Simulation summary

crystal	space group	theory	enthalpy of formation [eV per atom]
cubic YNi2In	#225	DFT (r2SCAN)	-0.36
monoclinic NaPbSbTe3	#8	r2SCAN+rVV10	-0.51